DFT results

Crystal & Symmetry & Case & Functional & Remark & VBM depth below vacuum [eV] \\
\hline
CaTl2I4 & C2/m & (100) surface, 19.6 Å film & optB88-vdW & doubtful: the cells may differ in a second way, such as a distortion that only some of them made, so their differences needn't come from the stated change & 5.9 \\